- tetragonal SbGaAs<sub>2</sub> (space group P-4m2, No. 115): HSEsol calculated energy band gap 0.00 eV
- monoclinic Cu<sub>2</sub>BiSbS<sub>4</sub> (space group P2<sub>1</sub>/m, No. 11): revPBE calculated energy band gap 0.55 eV